First-principles data

crystal  space group  case  method  result
ScCuZnAl  No. 216  -  SCAN  electronic DOS in a window of about ±0.2 eV centered on the Fermi energy 0.264 states/eV per atom; mean Fermi velocity ⟨vF⟩ 8.817 10⁵ m/s
FePdP  P4/nmm  -  r2SCAN meta-GGA  electronic DOS in a window of about ±0.2 eV centered on the Fermi energy 0.565 states/eV per atom; spin polarisation of the electronic states near the Fermi level -73.83 %; largest on-site spin moment 1.074 μB
YRu2GaSi  I4mm  -  HSE06 hybrid DFT  electronic DOS in a window of about ±0.2 eV centered on the Fermi energy 0.202 states/eV per atom
V2O3  No. 71  -  vdW-DF3-opt2  electronic DOS in a window of about ±0.2 eV centered on the Fermi energy 0.475 states/eV per atom
ZrPd2Al  Fm-3m  on the lattice of ZrPd2In  DFT (PBEsol)  electronic DOS in a window of about ±0.2 eV centered on the Fermi energy 0.713 states/eV per atom; mean Fermi velocity ⟨vF⟩ 3.950 10⁵ m/s
ScCu5  No. 216  -  SCAN+rVV10  electronic DOS in a window of about ±0.2 eV centered on the Fermi energy 0.584 states/eV per atom
TaIrPtNi  No. 47  -  DFT (PBEsol)  electronic DOS in a window of about ±0.2 eV centered on the Fermi energy 0.280 states/eV per atom; mean Fermi velocity ⟨vF⟩ 3.746 10⁵ m/s; G_VRH 146.3 GPa; VRH Young's modulus 376.7 GPa; ν (Hill average) 0.287; vL (polycrystal) 5.150 km s⁻¹
VMn2  No. 139  -  r2SCAN meta-GGA  electronic DOS in a window of about ±0.2 eV centered on the Fermi energy 1.056 states/eV per atom; mean Fermi velocity ⟨vF⟩ 3.321 10⁵ m/s